Computed values

Task: estimate the PBEsol result for an Si-site Ti substitution at the coincidence interface joining tetragonal WSi2(110) to Si-terminated 3C-SiC(111) (1 solute per 0.71 nm², 4:9 surface unit cell match, twist angle 0.2°, SiC strain -1.7% and -2.5%) (remark: not checked against measurements; an idealized interface, with no sites tried inside the SiC).
Answer: solute binding energy at the most stable site relative to a substitutional site in bulk WSi2, negative if bound -1.91 eV

Task: estimate the r²SCAN result for S substituting for W at the (114)[1-10] symmetric tilt grain boundary in C11b WSi2 (substituting on the most compressed W site, one solute atom per 0.82 nm²) (remark: not checked against measurements).
Answer: E_seg relative to a substitutional site in bulk WSi2 (negative if bound) -0.33 eV

Task: estimate the r²SCAN result for substitutional Ru on Si sites at the WSi2(110)/TiN(111) interface (tetragonal WSi2, Ti-terminated TiN) (substitutional at the Si site under greatest compression, 0.71 nm² per solute, 4:9 supercell matching, rotation 0.2°, in-plane strain in TiN of 1.2% and 0.4%) (remark: not checked against measurements; an idealized interface, with no sites tried inside the TiN).
Answer: E_seg relative to a substitutional site in bulk WSi2 (negative if bound) -1.34 eV